Computed values

When TaCo6Ti5 in Cmmm is calculated with vdW-DF, the D(E) averaged from about 0.4 eV below to about 0.4 eV above EF is 1.174 states/eV per atom, the DOS spin polarization near EF is 16.44 % and the maximum local spin moment is 0.969 μB.

When La4Ir3Ge in Pmm2 (P = 6 GPa) is calculated with MACE-MPA-0 (machine-learned potential), the volume per atom is 23.2 Å³/atom.

When Be2Ag4SiGeSe8 in Amm2 is calculated with r²SCAN, the volume per atom is 22.7 Å³/atom.

When Mg6GeO8 in Fm-3m (+0.8% biaxial strain in the (001) plane) is calculated with mTASK (remark: doubtful), the directional harmonic mean hole mass ⟨1/mh*⟩⁻¹ is 1.407 m₀.

We ran r²SCAN on RuAgF6 in R-3 (-2.4% [0001] uniaxial strain) and found that its volume per atom is 14.3 Å³/atom.

We ran MACE-MPA-0 (machine-learned potential) on B6P3BiSb2 in P3m1 (remark: without LO-TO splitting) and found that its highest optical phonon frequency at Γ is 577 cm⁻¹.

We ran HSE06 on In2Ga3P5 in Cm (+2.4% [010] uniaxial strain) and found that its longest P–neighbour distance in the first coordination sphere is 2.547 angstrom and its average transverse strain is -0.579 %.

We ran PBEsol on TiCuPtAl in F-43m and found that its formation energy is -0.72 eV per atom.